At the HSE06 level, a Zn2CdMgTe4(11-20) slab [R3m] (6.6 Å thick film) shows an electron affinity (EA) of 3.26 eV.

According to PBEsol, a lanthanum lutetium oxide(0001) slab [R-3] (10.2 Å thick film) has an electron affinity (EA) of 0.88 eV.